DFT results

TlLuGeTe$_{3}$ (space group P2$_{1}$/m, No. 11); r2SCAN+rVV10; mean Bader charge on thallium atoms 0.51 e; mean Bader charge on lutetium atoms 1.79 e; mean Bader charge on germanium atoms 0.32 e; mean Bader charge on tellurium atoms -0.88 e
TiTa$_{2}$Nb$_{3}$ (space group C2/m, No. 12); DFT-r2SCAN; mean Bader charge on titanium atoms 1.00 e; mean Bader charge on tantalum atoms -0.39 e; mean Bader charge on niobium atoms -0.08 e
Sr3NiGa2 (space group Pnma); DFT-r2SCAN; mean Bader charge on strontium atoms 1.24 e; mean Bader charge on nickel atoms -1.01 e; mean Bader charge on gallium atoms -1.35 e
Au$_{5}$Sb (space group Cmmm, No. 65); DFT-r2SCAN; mean Bader charge on gold atoms -0.12 e; mean Bader charge on antimony atoms 0.62 e